{"compound": "CaAgP", "space_group": "P6̄2m, No. 189", "method": "PBEsol, Reuss's bound at 300 K", "PBEsol-calculated K_Reuss at 300 K [GPa]": 73}
{"compound": "BaSmCu₂O₅", "space_group": "P4/mmm, No. 123", "method": "PBEsol, Reuss's bound at 300 K", "PBEsol-calculated K_Reuss at 300 K [GPa]": 129.6}